Calculated properties

LiFe5As4 [C2/m] / DFT-r2SCAN / net magnetization 1.2 μB per atom
Ag2Nb3O7F3 [P21] / r2SCAN+rVV10 / net magnetization 0.0 μB per atom
delafossite copper scandium oxide [R-3m] / HSEsol / net magnetization 0.0 μB per atom
MoFe9Sb3 [Ama2] / DFT-r2SCAN (remark: the magnetic order is undecided) / net magnetization 1.8 μB per atom
L21 Fe2NbAl / DFT-r2SCAN / net magnetization 0.0 μB per atom
IrMoO6 [P21/c] / DFT-r2SCAN / net magnetization 0.0 μB per atom
KCu3Ni3Ga(P2O7)4 [P2] / r2SCAN+U / net magnetization 0.0 μB per atom
Cs3LiMgGaAs3 [Aem2] / HSE06+D3 / net magnetization 0.0 μB per atom
W7Tc2Si [P4/mmm] / DFT-r2SCAN / net magnetization 0.0 μB per atom
Au2InAl2Sn [Cmc21] / DFT-r2SCAN / net magnetization 0.0 μB per atom
Ag3Nb4S8 [P63mc] / DFT-r2SCAN / net magnetization 0.0 μB per atom
Th3ZrTiN5 [Cm] / DFT-PBEsol / net magnetization 0.0 μB per atom